First-principles data

DFT-r2SCAN run on Sn2Pb3Se3Te2 [R-3m] finished: average volume per atom = 30.6 Å³/atom